Ba2MgAu6Al (R-3m); r²SCAN; density of states within about 0.4 eV of the Fermi energy 0.387 states/eV per atom